Calculated properties

Compound	Space group	Theory	Remark	Result
Tm6Co2Ga	Immm	DFT (r2SCAN)	-	total magnetic moment μ_tot excluding 4f electrons 0.00 μB per formula unit
Pm5Co2O12	C2/m	r²SCAN+U	4f levels left out	total magnetic moment μ_tot excluding 4f electrons 3 μB per formula unit; magnetisation excluding the 4f contribution 0.14 T; P(EF) in % without 4f magnetic moments -100
quadruple perovskite TmCu3Mn4O12	Im-3	r²SCAN+U	4f levels left out	total magnetic moment μ_tot excluding 4f electrons 10.00 μB per formula unit; magnetisation excluding the 4f contribution 0.61 T; P(EF) in % without 4f magnetic moments 100
LaPrBr5	P2_1/m	r²SCAN+rVV10	-	total magnetic moment μ_tot excluding 4f electrons 0.00 μB per formula unit
Dy6Co2Al	Immm	DFT (r2SCAN)	-	total magnetic moment μ_tot excluding 4f electrons 0.00 μB per formula unit
Sm2Mo2O7	I41/a	r²SCAN+U	-	total magnetic moment μ_tot excluding 4f electrons 4 μB per formula unit; magnetisation excluding the 4f contribution 0.33 T
Nd2Mo2O7	I4_1/a	r²SCAN+U	-	total magnetic moment μ_tot excluding 4f electrons 4 μB per formula unit; magnetisation excluding the 4f contribution 0.32 T
PrMgSn	Pnma	DFT (r2SCAN)	-	total magnetic moment μ_tot excluding 4f electrons 0.67 μB per formula unit; magnetisation excluding the 4f contribution 0.095 T; P(EF) in % without 4f magnetic moments -26